crystal	case	functional	⟨d(Ti–F)⟩ [Å]	mean Ti–O(hydroxo) distance [Å]	number of H-bonds donated to outer-shell waters	hydrogen-bond number N_HB (donor: outer waters, acceptor: solute)
aqueous [TiF3(OH)2]²⁻	trigonal bipyramidal, doublet	B3LYP-D4/C-PCM with 12 explicit outer waters	1.986	1.950	1	8